Calculated properties

Within DFT (LDA), Mg2AgAlS4 (space group Ama2) is found to have a hole mass (harmonic mean over directions) of 0.687 m_e.

Within EAM (force field), Ti3Fe2Pt (space group P4/mmm) (remark: doubtful: it relaxed to a cell whose proportions differ from the given one's by over 8%; without LO-TO splitting) is found to have a top optical phonon of 259 cm-1.